First-principles data

clean Si-Co-Si trilayer-terminated CoSi$_{2}$(111), Cl atom (in C2H6ClSi; bonded to Si) of reacted SiMe2Cl2 (split into C2H6ClSi (on Co) and Cl (on Co and Si)), coverage 0.91 per nm² by RPBE ΔSCF on r2SCAN+rVV10 geometries (remark: not checked against measurements; other products may be lower) -> core-level Cl 2p3/2 binding-energy shift (relative to Cl bonded to Si in gaseous SiMe2Cl2, after adding the adsorbate-free surface's work function) -2.39 eV
bare Mo(110), Cl atom (in Cl4W; bonded to W, and to 3 Mo of the surface) of the adsorbed product of the step WCl5 → WCl4* + Cl*, coverage 0.89 per nm² by RPBE ΔSCF on r2SCAN+rVV10 geometries (remark: not checked against measurements; the product may have lower forms) -> core-level Cl 2p3/2 binding-energy shift (relative to Cl bonded to H in gaseous HCl, after adding the adsorbate-free surface's work function) -3.41 eV